Computed values

Crystal	Case	Theory	⁷⁵As nuclear quadrupole coupling constant [MHz]	Voronoi spin population of the atom [electrons]
zinc-blende GaAs	complex of a nitrogen-for-arsenic substitution and a gallium antisite on the arsenic site, charge -1, spin 1/2, about C1 symmetry, nucleus: As with 4 Ga at 2.46 to 2.51 Å, 3.88 Å from the atom with the most spin	r2SCAN on HSE06 geometries	28.2	0.059